First-principles data

amorphous Ga-Zn mixed oxide with a molar Ga-to-Zn ratio of 2:1, Zn atom (neighbours O at 1.90, 1.97, 1.98 and 2.01 Å; nearest metal Ga at 3.07 Å; 4.41 Å from the defect) at an O vacancy (charge +1; the missing O was bonded to 2 Ga and 1 Zn; nearest metals Ga at 1.6 Å, Zn at 2.0 Å, Ga at 2.5 Å, Zn at 2.9 Å and Ga at 3.1 Å) by LAK on r2SCAN geometries (remark: a learned potential made the glass; this form is never the stable one in HSE06) -> net s spin on the atom (in its PAW sphere) 0.003 electrons, net p spin on the atom (in its PAW sphere) 0.002 electrons, net d spin on the atom (in its PAW sphere) 0.001 electrons
surface-hydroxylated m-HfO2(-111) (2.3 OH_t and 2.3 OH_br per nm²), Cl atom (bonded to Zr, and to 2 Hf of the surface) of intact adsorbed ZrCl4, areal coverage of 0.76 per square nanometer by HSE06 ΔSCF on r2SCAN+rVV10 geometries (remark: its lab check passed, but had no case like this; at best metastable, as a reacted form is lower; a bond of the surface opens) -> core-level Cl 2p3/2 binding energy (from the vacuum level of the adsorbate-free surface, calibrated to one measured line) 203.55 eV